formula & symmetry & case & functional & remark & result \\
\hline
AgSn5 & Cmmm & - & WC & - & electronic DOS in a window of about ±0.2 eV centered on the Fermi energy 0.503 states/eV per atom \\
Ba3La & P-6m2 & on the lattice of Ba3Sr & DFT-PBEsol & - & electronic DOS in a window of about ±0.2 eV centered on the Fermi energy 1.679 states/eV per atom; polarization-averaged intraband plasma energy 2.265 eV; free-carrier plasma energy in the ab plane 2.328 eV; Drude plasma energy ħω_p along the c axis 2.134 eV; ⟨ρλ⟩ (orientational average) 27.61 10⁻¹⁶ Ω m²; resistivity–mean free path product in the basal plane 25.41 10⁻¹⁶ Ω m² \\
MgSn2HgS4 & P2/m & - & DFT (LDA) & - & electronic DOS in a window of about ±0.2 eV centered on the Fermi energy 0.204 states/eV per atom \\
TaNbC & Fmmm & - & DFT-HSE06 & - & electronic DOS in a window of about ±0.2 eV centered on the Fermi energy 0.376 states/eV per atom; G_VRH 140.7 GPa; Young's modulus (Voigt–Reuss–Hill average) 361.9 GPa; polycrystalline Poisson's ratio ν (Hill average) 0.286; longitudinal sound speed in the polycrystalline material 6.175 km/s; polycrystalline shear wave velocity 3.378 km/s \\
Sr4Zn & Pm-3m & - & DFT-PBEsol & doubtful & electronic DOS in a window of about ±0.2 eV centered on the Fermi energy 1.564 states/eV per atom \\
Co2ZrGe2 & I4/mmm & +0.8% biaxial strain in the (110) plane & DFT-r2SCAN & - & electronic DOS in a window of about ±0.2 eV centered on the Fermi energy 0.529 states/eV per atom; ΔE vs. the undeformed cell 2.041 meV/atom; average in-plane normal stress (+ tensile, − compressive) 2.744 GPa \\
VAu & Cmmm & - & DFT (LDA) & - & electronic DOS in a window of about ±0.2 eV centered on the Fermi energy 1.198 states/eV per atom; average electron speed at the Fermi level 2.458 10⁵ m/s \\
PdNiSb & F-43m & on the lattice of AuNiSb & DFT-r2SCAN & - & electronic DOS in a window of about ±0.2 eV centered on the Fermi energy 0.681 states/eV per atom; average electron speed at the Fermi level 6.411 10⁵ m/s; maximum local spin moment 0.000 μ_B; polarization-averaged intraband plasma energy 6.531 eV; ⟨ρλ⟩ (orientational average) 7.751 10⁻¹⁶ Ω m² \\
BaSr3Pd & Pm-3m & - & DFT-HSE06 & doubtful & electronic DOS in a window of about ±0.2 eV centered on the Fermi energy 0.683 states/eV per atom \\
PdNi2Ga & P4/mmm & +1.6% biaxial strain in the (110) plane & revTPSS & - & electronic DOS in a window of about ±0.2 eV centered on the Fermi energy 0.768 states/eV per atom; average electron speed at the Fermi level 2.728 10⁵ m/s; degree of spin polarisation around EF -60.05 %; maximum local spin moment 0.401 μ_B \\
ZrNi2Si2 & I4/mmm & - & TM & - & electronic DOS in a window of about ±0.2 eV centered on the Fermi energy 0.591 states/eV per atom \\
Pt2Al & Fm-3m & - & DFT-HSE06 & - & electronic DOS in a window of about ±0.2 eV centered on the Fermi energy 0.254 states/eV per atom; average electron speed at the Fermi level 11.82 10⁵ m/s \\
CuO & F-43m & - & DFT-r2SCAN & - & electronic DOS in a window of about ±0.2 eV centered on the Fermi energy 1.155 states/eV per atom; average electron speed at the Fermi level 2.871 10⁵ m/s \\
NbFe5 & F-43m & at 6 GPa & WC & - & electronic DOS in a window of about ±0.2 eV centered on the Fermi energy 1.141 states/eV per atom; degree of spin polarisation around EF -45.70 %; maximum local spin moment 2.731 μ_B \\
RuSi & Pnma & on the lattice of NiSi & DFT-r2SCAN & - & electronic DOS in a window of about ±0.2 eV centered on the Fermi energy 0.596 states/eV per atom \\
Sr2Sc & I4/mmm & - & DFT-PBEsol & doubtful & electronic DOS in a window of about ±0.2 eV centered on the Fermi energy 1.697 states/eV per atom; polarization-averaged intraband plasma energy 1.685 eV; free-carrier plasma energy in the ab plane 1.860 eV; Drude plasma energy ħω_p along the c axis 1.263 eV \\
ZrTaP & P-62m & - & AM05 & - & electronic DOS in a window of about ±0.2 eV centered on the Fermi energy 0.843 states/eV per atom \\
Zr2Ni2Sn & Cmmm & +0.75% biaxial strain in the (010) plane & r²SCAN+SOC & - & electronic DOS in a window of about ±0.2 eV centered on the Fermi energy 0.594 states/eV per atom; ΔE vs. the undeformed cell 1.413 meV/atom; average in-plane normal stress (+ tensile, − compressive) 1.717 GPa \\
ScAl2 & P6/mmm & - & DFT (LDA) & - & electronic DOS in a window of about ±0.2 eV centered on the Fermi energy 0.396 states/eV per atom; average electron speed at the Fermi level 5.308 10⁵ m/s \\
BaPdSnSi2 & I4mm & - & DFT-HSE06 & - & electronic DOS in a window of about ±0.2 eV centered on the Fermi energy 0.309 states/eV per atom; G_VRH 40.84 GPa; Young's modulus (Voigt–Reuss–Hill average) 103.7 GPa; C11 126.6 GPa; C12 51.31 GPa; C13 50.46 GPa \\
La2Ag3Cu & Cm & - & DFT-HSE06 & - & electronic DOS in a window of about ±0.2 eV centered on the Fermi energy 0.634 states/eV per atom \\
Ti2AlSi & P4/mmm & - & DFT-HSE06 & - & electronic DOS in a window of about ±0.2 eV centered on the Fermi energy 0.441 states/eV per atom; average electron speed at the Fermi level 6.018 10⁵ m/s; G_VRH 92.06 GPa; Young's modulus (Voigt–Reuss–Hill average) 226.5 GPa; C11 215.6 GPa; C12 120.1 GPa \\
BaRhCoP2 & I-4m2 & on the lattice of BaRhCoAs2 & r²SCAN+rVV10 & - & electronic DOS in a window of about ±0.2 eV centered on the Fermi energy 0.548 states/eV per atom; degree of spin polarisation around EF 35.47 %; maximum local spin moment 0.935 μ_B \\
MoPt2Ni & P4/mmm & - & TPSS & - & electronic DOS in a window of about ±0.2 eV centered on the Fermi energy 1.056 states/eV per atom; average electron speed at the Fermi level 3.997 10⁵ m/s \\